First-principles data

GeSbTi in No. 129
functional: r²SCAN
total magnetic moment per atom: 0.00 μB/atom

Ni5Al in P2/m
functional: r²SCAN
average volume per atom: 10.9 Å³ per atom

TiW3 in No. 71
functional: r²SCAN
total magnetic moment per atom: 0.00 μB/atom

As2F7Na in No. 5
functional: r²SCAN
mass per unit volume: 3.27 g/cm^3
formation energy ΔE_cp relative to the most competing phases: 9 meV per atom
E_coh: 3.71 eV atom⁻¹

BaHfN2 in No. 129
functional: GGA-PBEsol
total magnetic moment per atom: 0.00 μB/atom

Al2O3: the α-Al2O3(0001) surface with 1 Cl, 1 F and 2 H added, and 1 O removed, structure 3ebed5
functional: our DFT code (PBEsol)
energy relative to the starting structure: -0.05 eV

monoclinic Li2O4S
functional: r²SCAN
total magnetic moment per atom: 0.00 μB/atom

Bi-containing Si(001) in equilibrium with a reservoir of Br at Δμ = −0.52 eV
functional: VASP (PBE)
surface energy γ: 0.827 J m⁻²
clearing threshold in Δμ: -0.938 eV
averaged surface stress: -0.115 N/m
distance in chemical potential to a phase boundary: 0.38 eV
E_segr: -2.27 eV

fourfold vacancy beside Nb and Sc in HfO2 at Δμ(O) = −4 eV
functional: VASP (PBEsol, Makov-Payne)
energy depth of the first captured electron: 1.90 eV
relaxation energy E_rel of the first electron: 0.973 eV
U parameter of the defect centre: 0.361 eV

B2Rh2Sr in No. 70, (1 0 1) face
functional: r²SCAN
surface energy σ: 1.43 J m⁻²

Cd2IP in No. 122
functional: r2SCAN+rVV10
ΔE_f: -0.35 eV atom⁻¹

Br2Cl4K2Zr in No. 12
functional: DD-r2SCANH with spin-orbit coupling
bandgap difference (lowest direct − fundamental, DD-r2SCANH): 0.00 eV